Simulation summary

Calculations on Hf-site Ge (Ge_Hf) in ordered Hf0.5Zr0.5O2 (Pc, monoclinic) (spin-polarized, total moment 1 μB at charge state +1 and 0 μB at charge state 0) with HISS (remark: such values missed their lab check) yield a vertical emission energy if radiative (electron capture at charge +1) of 3.71 eV.